Task: estimate the ωB97M-V/SMD//B3LYP-D4 with 12 explicit outer waters result for aqueous [Au(C2H7NO)(H2O)3]³⁺ (square planar, singlet, ligand bound by 1 amine N, protonated at alcohol O; ligand, in any protonation state: ethanolamine).
Answer: total outer-water charge (IAO) 0.88 e